Simulation summary

monoclinic GeSi7 (Pm), +2.4% uniaxial strain along [001]
functional: Tersoff (force field)
lowest optical phonon at the zone centre (negative if imaginary): 136.4 cm⁻¹

CsCl-type argentous fluoride, +2% biaxial strain in the (001) plane, other dimensions held
functional: LDA
lowest optical phonon at the zone centre (negative if imaginary): 146.4 cm⁻¹

tetragonal AlBN2 (P-4m2)
functional: LDA
lowest optical phonon at the zone centre (negative if imaginary): 431.1 cm⁻¹
mean electronic relative permittivity: 4.775
long-wavelength refractive index (mean over directions): 2.185
birefringence (extraordinary less ordinary index): 0.007

trigonal Al4B4P5As3 (P3m1)
functional: MACE-MPA-0 (machine-learned potential)
lowest optical phonon at the zone centre (negative if imaginary): 39.40 cm⁻¹

monoclinic caustic soda (P2_1/m), -1% biaxial strain in the (001) plane
functional: r²SCAN
lowest optical phonon at the zone centre (negative if imaginary): -265.1 cm⁻¹
mean electronic relative permittivity: 2.239
long-wavelength refractive index (mean over directions): 1.496
observed: unstrained NaOH (orthorhombic, Cmcm): refractive index = 1.47 (at 589 nm, middle principal value)

SrSeS (Cc), on the lattice of BaSeS
functional: MACE-MPA-0 (machine-learned potential)
lowest optical phonon at the zone centre (negative if imaginary): -26.27 cm⁻¹

trigonal SnSi5 (P3m1), +2.4% biaxial strain in the (0001) plane, other dimensions held
functional: r²SCAN
lowest optical phonon at the zone centre (negative if imaginary): 74.34 cm⁻¹

CsCl-type ruthenium monoaluminide, +3% biaxial strain in the (001) plane, other dimensions held
functional: GGA-PBEsol
lowest optical phonon at the zone centre (negative if imaginary): 282.6 cm⁻¹

orthorhombic BeCdSeTe (Pmm2)
functional: LDA
lowest optical phonon at the zone centre (negative if imaginary): 65.80 cm⁻¹

tetragonal iridium(IV) oxide (IrO2) (P4_2/mnm), -1% uniaxial strain along [001]
functional: LDA
lowest optical phonon at the zone centre (negative if imaginary): 161.9 cm⁻¹

trigonal Ti2Si3C5 (P3m1), +0.5% uniaxial strain along [0001]
functional: GGA-PBEsol
lowest optical phonon at the zone centre (negative if imaginary): 84.76 cm⁻¹

orthorhombic magnesium aluminium oxide (MgAl2O4) (Imma)
functional: GGA-PBE
lowest optical phonon at the zone centre (negative if imaginary): 222.1 cm⁻¹

cubic cadmium(II) telluride, +1% biaxial strain in the (110) plane, other dimensions held
functional: GGA-PBE
lowest optical phonon at the zone centre (negative if imaginary): 130.0 cm⁻¹

monoclinic GaInBP3 (Cm)
functional: MACE-MPA-0 (machine-learned potential)
lowest optical phonon at the zone centre (negative if imaginary): 42.26 cm⁻¹

Mg2Bi (Fm-3m)
functional: PW91
lowest optical phonon at the zone centre (negative if imaginary): 139.7 cm⁻¹

trigonal Cd8SSe4Te3 (P3m1)
functional: Stillinger-Weber (force field)
lowest optical phonon at the zone centre (negative if imaginary): 23.07 cm⁻¹

rhombohedral Bi2SSeTe (R3m)
functional: PET-MAD-S 1.6+D3(BJ) (machine-learned potential)
lowest optical phonon at the zone centre (negative if imaginary): 38.19 cm⁻¹

ZrSi5Ge6 (P3m1)
functional: PET-OMat-S (machine-learned potential)
lowest optical phonon at the zone centre (negative if imaginary): -26.69 cm⁻¹

trigonal platinum disulphide (PtS2) (P-3m1)
functional: LDA
lowest optical phonon at the zone centre (negative if imaginary): 299.4 cm⁻¹

CuPt-type GaInP2
functional: GGA-PBE
lowest optical phonon at the zone centre (negative if imaginary): 64.09 cm⁻¹

Sr2ZrSnO6 (Pmm2)
functional: MACE-MPA-0 (machine-learned potential)
lowest optical phonon at the zone centre (negative if imaginary): 10.40 cm⁻¹

hexagonal tungsten monocarbide
functional: PET-MAD-S 1.6 (machine-learned potential)
lowest optical phonon at the zone centre (negative if imaginary): 568.6 cm⁻¹

rhombohedral CsIF2 (R-3m)
functional: SevenNet-0 (machine-learned potential)
lowest optical phonon at the zone centre (negative if imaginary): 51.65 cm⁻¹

LaGaO3 (Pm-3m), at 2 GPa
functional: GGA-PBEsol
lowest optical phonon at the zone centre (negative if imaginary): 79.54 cm⁻¹

rhombohedral diantimony tritelluride (Sb2Te3) (R-3m), at 3 GPa
functional: r2SCAN+rVV10
lowest optical phonon at the zone centre (negative if imaginary): 54.40 cm⁻¹

Au2Pb (Fd-3m)
functional: LDA
lowest optical phonon at the zone centre (negative if imaginary): -36.37 cm⁻¹

hexagonal trilithium arsenide (Li3As) (P6_3/mmc)
functional: GGA-PBEsol
lowest optical phonon at the zone centre (negative if imaginary): 83.63 cm⁻¹

trigonal Sn6CuPd5 (P-3m1)
functional: PET-OMat-S (machine-learned potential)
lowest optical phonon at the zone centre (negative if imaginary): 43.99 cm⁻¹

SiO2 (P6222)
functional: GGA-PBEsol
lowest optical phonon at the zone centre (negative if imaginary): -65.12 cm⁻¹

hcp Ru (P63/mmc), +2.25% biaxial strain in the (0001) plane, other dimensions held
functional: optB86b-vdW
lowest optical phonon at the zone centre (negative if imaginary): 184.4 cm⁻¹

rhombohedral Al2Cu3S6 (R3)
functional: SevenNet-l3i5 (machine-learned potential)
lowest optical phonon at the zone centre (negative if imaginary): 71.22 cm⁻¹

monoclinic Zn3Mg2O5 (Cm)
functional: rigid-ion Morse (force field)
lowest optical phonon at the zone centre (negative if imaginary): 116.8 cm⁻¹